With harmonic transition-state theory on r²SCAN+rVV10//rev-vdW-DF2, we obtain for NiF2* dissociation to NiF* + F* on Ni-terminated δ-Ni2Si(100) (cell axes ordered b < a < c) (remark: the same calculation in rev-vdW-DF2 missed its lab check on barriers; a pose with a barely broken bond is lower; may include the slab's own magnetism; no saddle, as the path falls straight to the products) a base-10 logarithm of the forward reaction rate constant in s⁻¹ at 200 °C of 13.0, a base-10 logarithm of the forward reaction rate constant in s⁻¹ at 300 °C of 13.1 and a base-10 logarithm of the forward reaction rate constant in s⁻¹ at 400 °C of 13.1.